We ran r²SCAN with semicore states on an O atom (bonded to 2 In and 1 Ga at 1.81 to 2.11 Å) in low-density amorphous InGaZnO4 (5.53 g/cm³) (quenched, defect-free, sample ID 3) (remark: such values missed their lab check; a learned potential made the glass) and found that its C_Q (e²qQ/h) of ¹⁷O is 3.63 MHz.